First-principles data

Calculations on hexagonal TiZr2C [P-6m2] with r2SCAN (remark: doubtful: the average over energy may be far from the value at the Fermi level itself, and can even change the other way) yield a DOS near E_F (about ±0.4 eV) of 0.762 states/eV per atom.
Calculations on the (10-11) facet of trigonal Mg2SrAs2 [P-3m1] (d_slab = 6.8 Å) with HISS yield an ionization energy of 4.42 eV.
With PET-OMat-S (machine-learned potential), we obtain for monoclinic NbTa3As4Se4 [C2] a formation energy from the elements of -0.57 eV atom⁻¹.
Calculations on the (10-10) surface of Sc2Ni3Zn [P63/mmc] (4.3 Å film) with r2SCAN+rVV10 yield a γ_surf of 1.98 J/m^2.
Calculations on a neutral magnesium-on-sodium antisite defect (Mg_{Na}) (site 3 of 4) in monoclinic MgNa4Si2Se6 [C2] (relative to the pure elements, supercell of 26 atoms) with TPSS (remark: doubtful: it includes the strain energy of another functional's geometry) yield a formation energy of 1.76 eV.
With HSE06, we obtain for the (10-10) facet of hexagonal Ni3V [P6_3/mmc] (d_slab = 8.5 Å) a DOS near E_F (about ±0.2 eV) of 0.363 states/eV per atom.
With HSE06+D3(BJ), we obtain for a neutral zirconium monovacancy (V_{Zr}) in trigonal Pt2ZrSe4Te2 [P3m1] (36-site supercell) a DOS near E_F (about ±0.4 eV) of 0.137 states/eV per atom.
With PET-OMat-S (machine-learned potential), we obtain for tetragonal NiIr4W5 [P4/mmm] a formation energy from the elements of -0.20 eV atom⁻¹.
Calculations on the (100) facet of tetragonal RuSrSb2 [P4/nmm] (d_slab = 4.4 Å) with r2SCAN yield a γ_surf of 0.74 J/m^2.
With AM05, we obtain for In substituting for Zn (3-fold site) in MgZn2WO6 [R3] (1 in 8) (remark: doubtful: the moment doesn't fit the electron count, so bands are partly filled on this k-mesh) a total spin magnetic moment of the cell of 0.785 μ_B and a largest on-site spin moment of 0.168 μ_B.
With HSEsol, we obtain for orthorhombic Pb6ZnMgS6Se2 [Imm2] a CBM effective mass of 0.28 m_0.
With r2SCAN+SOC, we obtain for antimony on the zinc site (Sb_{Zn}) (site 3 of 7) in triclinic Zn7MgS7Te [P1] (1/14 substitution) a calculated maximum gap around the Fermi energy of 1.151 eV and a calculated occupied-unoccupied gap of 0.000 eV.